First-principles data

r2SCAN+rVV10 run on O3 on fluorinated α-Al2O3(0001), terminal F density 5.1 nm⁻², bridging F density 5.1 nm⁻², molecularly adsorbed at 0.73 per nm² (remark: not checked against measurements) finished: adsorption energy E_ads (negative = exothermic) = -0.71 eV
RPBE//r2SCAN+rVV10 run on amorphous ZrF4 model, reaction ZrI3* + F* + SiI4(g) → ZrI4* + SiFI3(g) at a top Zr atom (originally bonded to 6 F), lateral cell area of 1.39 nm² (remark: not checked against measurements; one site of one small amorphous model) finished: reaction energy of the ligand's uptake = -1.63 eV
B3LYP-D4/C-PCM run on the aqueous cleavage of the Sn-O bond of SnF3-OSn(OH)3 (a cluster model of SnO2) by acid hydrolysis with H3O⁺, 3 further explicit waters, etchant at 1 mol/L, hydrolysis (remark: this method missed its lab check; the metal has fewer neighbors than in many solids, so may react far more easily than its film; the metal may hold too few waters; ωB97M-V's barriers on metals are below measured ones; forms with a further bridge, which can be much lower, were left out) finished: increase in Gibbs energy at 25 °C across the pair of points setting the barrier in ωB97M-V = 64.1 kJ/mol
HSE06-D3(BJ)//r2SCAN+rVV10 run on hydroxylated hexagonal La2O3(0001) with a surface OH concentration of 10.0 × 10¹⁴ cm⁻², reaction O-H* + O-La(OH)2* → (O)2La(OH)* + H2O (condensation; following O-H* + LaCp3 → O-La(C5H5)2* + CpH and then O-La(C5H5)2* + H2O → O-La(C5H5)(OH)* + CpH and then O-La(C5H5)(OH)* + H2O → O-La(OH)2* + CpH; the grafted La is bonded to one O and two OH of the surface), 1.20 nm² slab cell (remark: not checked against measurements) finished: reaction energy ΔE_r to the isolated products = 1.61 eV, best-site reaction energy, products separated = 1.39 eV, energy change of reaction up to the adsorbed products = 0.65 eV, energy cost of desorbing the gaseous product from the surface = 0.96 eV
LAK on r2SCAN geometries run on amorphous In-Ga-Zn-O (In:Ga:Zn = 1:1:4), O atom (bonded to 4 Zn at 1.92 to 1.99 Å), pristine, quenched model 6 (remark: such values missed their lab check; a learned potential made the glass) finished: ¹⁷O quadrupole coupling C_Q (eQV_zz/h) = 1.62 MHz
PBEsol on HSE06 geometries run on SiO2 on 4H-SiC(1-100), Si dangling bond (backed by three C) with added H (charge +1; spin moment 1 μB; 0.5 Å into the amorphous SiO2 from the interface; nearest its centre are H at 0.7 Å, Si at 0.7 Å and O at 2.0 Å) in a stack (remark: atoms' shifts narrowly missed their lab check; one small model of the interface; the defect has rebonded away from its first site) finished: initial-state O 1s XPS shift produced by the defect at a single atomic site 2.9 Å from its center = 1.02 eV, initial-state O 1s XPS shift produced by the defect at a single atomic site 3.0 Å from its center = 0.51 eV, initial-state C 1s XPS shift produced by the defect at a single atomic site 3.1 Å from its center = 1.46 eV, initial-state Si 2p XPS shift produced by the defect at a single atomic site 3.1 Å from its center = 1.43 eV, initial-state O 1s XPS shift produced by the defect at a single atomic site 3.2 Å from its center = 0.46 eV, defect-induced Si 2p core-level binding energy shift (initial-state approximation, single atom at 3.3 Å from the defect centre, lower-valued of 2 groups there) = 0.47 eV
ωB97X-D3(BJ) run on the reactant complex of the gas-phase ligand exchange Ni(CH3)Cl + Al(CH3)3 → Ni(CH3)2 + Al(CH3)2Cl, triplet finished: scissile Ni–Cl bond distance = 2.15 angstrom, bond order (Mayer) of the Ni–Cl bond broken on going from reactants to products = 0.99, scissile Al–C bond distance = 2.07 angstrom, bond order (Mayer) of the Al–C bond broken on going from reactants to products = 0.68, Ni–C separation for the bond created by the reaction = 2.25 angstrom, MBO(Ni–C) for the bond formed during the reaction = 0.46
HSE06-D3(BJ)//r2SCAN+rVV10 run on zinc-blende ZnS(110) with one H2S per top-layer Zn, one third dissociated into SH and H, etch step *Zn + *SH + HF(g) + H2O(g) → *Zn-F + H2O(g) + H2S(g) (HF turning SH into H2S, with H2O as the proton's relay), lateral cell area of 1.22 nm² (remark: not checked against measurements; the product is barely a minimum; the reference surface relaxed to a lower form) finished: energy change from the separated reactants to the products as adsorbed, desorption not included = 0.13 eV
PBEsol ΔSCF on r2SCAN+rVV10 geometries run on bare TiN(100), O atom (bonded to C and Si, and to Ti of the surface; O-C 1.42 Å, O-Si 1.71 Å, O-surface Ti 2.27 Å) of intact adsorbed Si(nPr)(OMe)3, coverage 0.56 per nm² (remark: its lab check passed, but had no case like this; the hole is probably overscreened in this small cell) finished: BE(O 1s) relative to the Fermi edge with single-line experimental calibration = 533.48 eV
DD-PBE0 on HSE06 geometries run on zinc-blende Si0.5Ge0.5, Pd replacing Si, an ordered alloy, charge +1, spin 1/2, about C3v symmetry, nucleus: Ge with 4 Si at 2.40 to 2.41 Å, 7.96 Å from the atom with the most spin, mean of 3 alike (remark: sensitive to the k-mesh; the isotropic part lacks core polarization) finished: ⁷³Ge isotropic HF parameter a = -3.02 MHz, ⁷³Ge axial hyperfine parameter b (defined by A∥ = a + 2b) = -0.75 MHz
HSE06 (relaxed in HSE06) run on O vacancy in amorphous In–Ga–Zn–O with a cation ratio In:Ga:Zn of 2:3:1, over 32 sampled electron-trap-capable sites, E_C − E_F = 0 eV (remark: a learned potential made the glass; not checked against measurements) finished: sites stable in the +2 charge state, as a share of all sites = 59 %, sites stable in the 0 charge state, as a share of all sites = 41 %
HISS run on diamond cubic Si, Si self-interstitial, net spin moment: 0 μB for charge +2, 1 μB for charge +1 (remark: one charge is never the lowest (negative U); such barriers missed their lab check, and real ones can be far lower) finished: E_b,p (classical, CC diagram, q = +1 before capture) = 0.13 eV